[r2SCAN] a-InGaZnO4 at a low density of 4.75 g/cm³, O atom (bonded to 2 In and 1 Zn at 1.90 to 2.09 Å), sample 8, generated by quenching, no defect introduced (remark: such values missed their lab check; a learned potential made the glass): nuclear quadrupole coupling constant C_Q of ¹⁷O = 4.58 MHz, electric field gradient asymmetry parameter = 0.73